CsKHgCl4 (P21/m)
functional: r2SCAN+rVV10
electron density of states mass: 0.70 m_e
effective density of conduction states at 300 K: 1.5e+19 per cm³
distance to the next conduction band: 0.55 eV
hole mass: 1.6 m_e
hole density of states mass: 6.9 m_e
effective density of valence states at 300 K: 4.6e+20 per cm³

K₃NdDy₂Se₆ (potassium neodymium dysprosium selenide) (C2/m, #12)
functional: r2SCAN+rVV10 shifted to the HSE06 gap
remark: 4f levels left out
onset of direct absorption at 1 per μm: 3.39 eV
theoretical onset above band gap: 0.72 eV
onset of direct absorption at 10 per μm: 3.52 eV
direct absorption at 589 nm: 0.00 per μm
efficiency of an ideal solar cell 0.5 μm thick by direct absorption: 1.4 %

PdRhIrO₆ (palladium rhodium iridium oxide) (P-31c, #163)
functional: r2SCAN meta-GGA
net magnetic moment: 0.22 μB per atom

ordered Cs₀.₅Rb₀.₅BiO₂ (C2, #5)
functional: r2SCAN meta-GGA
electron mass (along b): 0.69 m_e
electron mass (along [10−1]): 0.83 m_e
electron mass (at 22° from the normal to the ab plane): 2.1 m_e